First-principles data

An O atom (bonded to 1 In and 2 Ga at 1.81 to 2.18 Å) in reduced-density amorphous InGaZnO4 (ρ = 4.75 g cm⁻³) (defect-free quenched configuration #8) was studied in HSE06 on r2SCAN geometries (remark: such values missed their lab check; a learned potential made the glass), where its C_Q(¹⁷O) equals 6.05 MHz.